When Ba8SrAu4 [C2/m] is calculated with r²SCAN, the magnetisation is 0.009 T and the spin polarisation at Fermi level is 8 %. When Al9LaY2 [R-3m, #166] is calculated with r²SCAN, the nearest neighbours (Al–Al) is 2.71 Å, the nearest neighbours (Y–Al) is 3.19 Å and the nearest neighbours (La–Al) is 3.24 Å. We ran r²SCAN+U on Ac2NiO6Sn [P2_1/c, #14] and found that its mean Bader basin volume (Ni) is 8.7 Å³, its mean Bader basin volume (Ac) is 20.5 Å³, its mean Bader basin volume (Sn) is 9.4 Å³ and its mean Bader basin volume (O) is 12.7 Å³. We ran r²SCAN+rVV10 on La3Na3PaS8 [R-3m, #166] and found that its net magnetic moment is 0.07 μB/atom. When Rb3HgMn2Cl9 [P-3m1] is calculated with r²SCAN+U+rVV10, the net magnetic moment is 0.00 μB/atom. When AgAuCd2 [Fm-3m, #225] is calculated with r²SCAN, the formation energy is -0.16 eV/atom. When La2PPd4Sb3 [P-4m2, #115] is calculated with r²SCAN, the mean Bader basin volume (La) is 22.9 Å³, the mean Bader basin volume (Pd) is 20.3 Å³, the mean Bader basin volume (Sb) is 23.8 Å³ and the mean Bader basin volume (P) is 20.0 Å³. We ran r²SCAN on Co3IrP4Y2 [P-4m2, #115] and found that its plasma frequency is 3.62 eV, its rms Fermi velocity is 5.00 ×10⁵ m/s, its resistivity times mean free path is 19.2 ×10⁻¹⁶ Ω m², its lowest plasma frequency is 2.87 eV, its highest plasma frequency is 3.94 eV and its resistivity times mean free path along best axis is 16.1 ×10⁻¹⁶ Ω m². We ran r²SCAN on B2CrW3 [Fmm2, #42] and found that its field gradient Vzz (Cr) is 1.91 ×10²¹ V/m², its field gradient's asymmetry (Cr) is 0.77, its quadrupole coupling size (Cr) is 6.91 MHz, its highest NQR line (Cr) is 3.78 MHz, its field gradient Vzz (B) is 1.21 ×10²¹ V/m² and its field gradient's asymmetry (B) is 0.25. We ran r²SCAN on AsPSc4Se2 [P2/m, #10] and found that its elastic constant (C11) is 170 GPa, its elastic constant (C12) is 46.6 GPa, its elastic constant (C13) is 57.0 GPa, its elastic constant (C22) is 171 GPa, its elastic constant (C23) is 56.9 GPa and its elastic constant (C33) is 153 GPa. When Ga2Ge2O7 [C2/m, #12] is calculated with r²SCAN, the distance to the next valence band is 0.02 eV. When AuRu2Ti3 [P4/mmm, #123] is calculated with r²SCAN, the resistivity times mean free path along worst axis is 16.0 ×10⁻¹⁶ Ω m². When CsLiPuCl5 [C2/c] is calculated with r²SCAN+rVV10, the electron mass (along c) is 6.3 m_e. We ran r²SCAN on spinel CuFeRh4S8 [F-43m] and found that its nearest neighbours (Fe–S) is 2.28 Å, its nearest neighbours (Cu–S) is 2.31 Å and its nearest neighbours (Rh–S) is 2.35 Å. When SSe3Si2Y6 [C2/m, #12] is calculated with r²SCAN, the resistivity times mean free path along worst axis is 26.8 ×10⁻¹⁶ Ω m². When C13H16N2O2S [P-1] is calculated with r²SCAN+rVV10, the energy above hull is 148 meV/atom, the cohesive energy is 4.79 eV/atom and the density is 1.42 g/cm³. When La2Pt [Pnma, #62] is calculated with r²SCAN, the states at the Fermi level is 1.01 per eV per atom. When CaCuSn2Zn [I-4m2, #119] is calculated with r²SCAN, the nearest neighbours (Cu–Sn) is 2.65 Å, the nearest neighbours (Zn–Sn) is 2.65 Å and the nearest neighbours (Ca–Sn) is 3.41 Å. When CoLi4O6Po [C2, #5] is calculated with r²SCAN+U, the volume is 9.8 Å³/atom. When Fe2O5Ti (pseudobrookite, Cmcm) is measured, the refractive index is 2.39 (at 589 nm). We ran r²SCAN+U shifted to the HSE06 gap on Fe2O5Ti [Cmc2_1, #36] and found that its refractive index at long wavelengths is 2.21, its electronic permittivity is 4.89, its refractive index at 589 nm is 2.31, its birefringence at long wavelengths is 0.073, its birefringence at 589 nm is 0.085 and its Abbe number is 16. When AuInSb [P3m1, #156] is calculated with r²SCAN+rVV10, the unscreened plasma energy of free electrons is 8.33 eV, the least unscreened plasma energy over polarisations is 7.87 eV, the lowest plasmon is 10.56 eV, the plasmonic quality −ε1/ε2 at 633 nm is 0.99, the sunlight absorbed by an opaque piece is 19 % and the daylight through a 10 nm film is 14 %. When AgBaTe3Y [C2/m, #12] is calculated with r²SCAN+rVV10, the hole mass (along b) is 0.20 m_e, the hole mass (at 7° from c) is 0.75 m_e and the hole mass (at 7° from the normal to the bc plane) is 2.4 m_e. We ran r²SCAN on TiRh5Si [P4/mmm] and found that its states at the Fermi level is 0.69 per eV per atom. We ran r²SCAN on GaMg3Pt [P2_1/c, #14] and found that its states at Fermi level with spin-orbit coupling is 0.32 per eV per atom. We ran r²SCAN+rVV10 on C18H17FO4 [P-1, #2] and found that its electron density of states mass is 11 m_e, its effective density of conduction states at 300 K is 9.2e+20 per cm³, its distance to the next conduction band is 0.10 eV, its hole mass is 4.5 m_e, its hole density of states mass is 5.0 m_e and its effective density of valence states at 300 K is 2.8e+20 per cm³. We ran r²SCAN on RhTe6Ti3 [R-3, #148] and found that its formation energy is -0.75 eV/atom. We ran r²SCAN on NpO8PaSr2 [P2/m, #10] and found that its mean electron effective mass is 6.40 m_e. When Na(CH4ON2)Cl·H2O [C2] is calculated with r²SCAN + spin-orbit coupling, the valence spin splitting is 0.00 meV and the conduction spin splitting is 0.00 meV. When ScMg2Sb [P4/mmm] is calculated with r²SCAN, the formation energy is -0.41 eV/atom. We ran r²SCAN on As3UY2 [I4/mmm, #139] and found that its resistivity times mean free path along worst axis is 59.9 ×10⁻¹⁶ Ω m² and its spin polarisation of current is -24 %. When C24H40CoN2Si2 [P-1] is calculated with r²SCAN+rVV10, the quadrupole coupling size (Co) is 138 MHz, the highest NQR line (Co) is 27.8 MHz, the field gradient Vzz (Si) is 1.37 ×10²¹ V/m² and the field gradient's asymmetry (Si) is 0.38. When BaF8Sr2 [Immm, #71] is calculated with HSE, the calculated gap of one spin is 10.01 eV.